GFN1-xTB (tight binding) predicts that orthorhombic Ga₃AlP₃Sb in #25 has a volume of 24 Å³/atom.

GGA-PBEsol gives h-HfRuP ((11-20) biaxial strain, ε = -3%) (remark: doubtful) a ΔE vs. the undeformed cell of 35.12 meV atom⁻¹.

r²SCAN predicts that trigonal SnPtS₂Se₂ in #156 has a theoretical E_gap of 0.4 eV.

rev-vdW-DF2 predicts that hexagonal yttrium monochloride in #186 has an energy per atom referenced to the R-3m structure of 126.4 meV atom⁻¹.

GGA-PBEsol predicts that orthorhombic BaCaSn₂O₆ in #38 has an E_form of -2.3 eV atom⁻¹.

MACE-MPA-0 (machine-learned potential) gives MnGeO3 in R3c (-3.6% biaxial strain in the (0001) plane, other dimensions held) a ΔE vs. the undeformed cell of 43.06 meV atom⁻¹ and an average in-plane stress (σxx + σyy)/2 (tensile > 0) of -19.76 GPa.

r²SCAN gives tetragonal aluminium orthophosphate in #82 ((001) biaxial strain, ε = -1.5%) a ΔE vs. the undeformed cell of 0.737 meV atom⁻¹ and an average in-plane stress (σxx + σyy)/2 (tensile > 0) of -0.514 GPa.

GGA-PBEsol gives cubic Pt₂MnGa in #225 a lowest optical-branch frequency at the BZ center (negative for an imaginary mode) of 76.35 1/cm.

GGA-PBEsol predicts that orthorhombic MnCoPdNi in #25 ((100) biaxial strain, ε = +2.25%) has a net magnetization of 1.6 μB/atom.

r²SCAN predicts that BaMg2Bi2 in P-3m1 has an elastic stiffness c33 of 65.91 GPa, an elastic stiffness c44 of 26.68 GPa, a Poisson's ratio (Voigt–Reuss–Hill average) of 0.222, a polycrystalline longitudinal elastic wave velocity vl of 3.410 km/s, a speed of sound (shear waves, polycrystal) of 2.038 km/s and a θD from elastic constants of 206.9 K.

GGA-PBE gives tetragonal HgZnTe₂ in #115 an elastic stiffness c44 of 22.90 GPa.

WC gives rhombohedral PdNiSi₄ in #166 (at a pressure of 2.5 GPa) a density of states N(E) averaged over approximately EF ± 0.2 eV of 0.336 states/eV per atom.

GLLB-SC gives ScNbO4 in P-4m2 (at 2 GPa) a harmonic mean of the directional hole effective masses of 1.631 m_e.

GGA-PBEsol gives RuFe2Pd in P4/mmm (at 8 GPa) (remark: doubtful) a cell parameter a of 2.983 Å, a lattice constant c of 5.608 Å, a theoretical density of 10.62 g cm⁻³, a nearest-neighbor distance averaged over all atoms of 2.521 Å, a shortest Pd–neighbor distance in the first coordination shell of 2.558 Å and a distance from Pd to its farthest first-shell neighbor of 2.983 Å.

MACE-MPA-0 (machine-learned potential) predicts that rhombohedral hafnium zirconate in #166 has a lowest optical-branch frequency at the BZ center (negative for an imaginary mode) of 91.02 1/cm.

GGA-PBE gives SrCaPt3O8 in R3m (-1.6% uniaxial strain along [11-20]) a cell parameter a of 6.353 Å, a lattice constant c of 15.87 Å, a theoretical density of 7.638 g cm⁻³, a nearest-neighbor distance averaged over all atoms of 2.091 Å, a shortest Sr–neighbor distance in the first coordination shell of 2.387 Å and a distance from Sr to its farthest first-shell neighbor of 2.542 Å.